DFT results

Compound & Symmetry & Functional & Result \\
\hline
ScTiB4 & P6/mmm, no. 191 & DFT (r2SCAN) & ħω_p (r²SCAN) 5.33 eV; ρ(300 K) for 8 nm × 8 nm wire from r2SCAN 18.1 μΩ·cm; Ziman resistivity ρe-ph at T = 77 K (r²SCAN) 0.16 μΩ·cm; τ_Drude (300 K, r2SCAN) 24.2 fs; r2SCAN relative temperature coefficient of the electron-phonon resistivity, d(ln ρ)/dT, at 300 K 0.561 % per K; maximum-to-minimum directional resistivity ratio from the r²SCAN functional 1.18 \\
SmGaSb2 & C222_1, no. 20 & r2SCAN, with independent particles & extinction coefficient k of the film at 365 nm 3.05; n (film, λ = 365 nm) 2.98 \\